We ran r²SCAN on hexagonal ScIr₆Si₄ (P6̄m2) and found that its ⟨ε_2^inter⟩ (800–2500 nm) is 27.

When tetragonal Cs₄Sr₃Br₁₀ (I4/mmm) is calculated with r2SCAN+rVV10, the atomic volume is 42.2 A^3/atom.

We ran r²SCAN on monoclinic Ca₃Pt₃Ga₈ (C2/m) and found that its shear modulus G is 36.8 GPa, its Young's modulus E is 97.3 GPa, its transverse contraction ratio is 0.32, its ρ_calc is 8.16 g/cm3, its inverse volume compressibility is 90.0 GPa and its A^U is 0.81.

When monoclinic K₃Sr(CO₃)(PO₄) (P2₁/m) is calculated with r²SCAN, the closest C–O contact distance is 1.29 Å, the closest P–O contact distance is 1.55 Å, the closest Sr–O contact distance is 2.42 Å and the closest K–O contact distance is 2.61 Å.